With vdW-DF-C09, we obtain for Si substituting for Ti in HfZr2TiO8 (Pm) (1 in 4) (remark: doubtful: it includes the strain energy of another functional's geometry) a substitution energy of 2.8 eV.